First-principles data

## HfPtAl in P63/mmc
HISS results
DOS within ~0.2 eV of EF: 0.556 states/eV per atom

## H₄Li₄OS₃ in Pm, No. 6
DFT (r2SCAN) results
electron effective mass m*: 0.88 m_0